Sn2AsTe (space group R-3m) | r²SCAN, from the Fermi surface | average plasma frequency ωp 6.28 eV